Q: What does DFT (PBEsol) give for a (110) film of HgTe (about 12 Å thick, with S for the outermost Te)?
A: The electron affinity is 5.1 eV.

Q: What does DFT (PBE) give for a (11-20)-oriented hexagonal ScY2AlO6 surface in P-6m2, #187 (t_film = 5.3 Å)?
A: The electron affinity is 1.9 eV.

Q: What does DFT (PBEsol) give for a (010)-oriented monoclinic BeCd4Se2Te3 surface in Cm, #8 (t_film = 6.5 Å)?
A: The electron affinity is 3.8 eV.

Task: estimate the DFT (PBE) result for a (001)-oriented orthorhombic tritantalum pentanitride surface in Cmcm, #63 (t_film = 10.3 Å).
Answer: electron affinity 3.6 eV